Calculations on the band of the symmetric N-H stretch of weakly hydrogen-bonded NH2 bonded to Si (one mode per cell) at the reacting site after the step N-H* + MoO2Cl2 → N-MoO2Cl* + HCl on Si(100)-(2×1), with one NH2 and one H on each dimer, and every NH2 on the same side of the row (1.2 nm² cell) with rev-vdW-DF2 (remark: the product may have lower forms) yield a mean length of the stretching bonds of 1.020 Å.